DFT results

SevenNet-0 (machine-learned potential) predicts that CdSnO3 (cadmium tin oxide) (Cm, monoclinic) has a lowest optical phonon at the zone centre (negative if imaginary) of 41.39 cm⁻¹.
DFT (PBE) gives CaTiN2 (P-6m2) (on the lattice of SrTiN2) a mean distance to the nearest neighbour of 2.285 Å and a mean distance from the Ca site to its 5 nearest neighbours of 2.314 Å.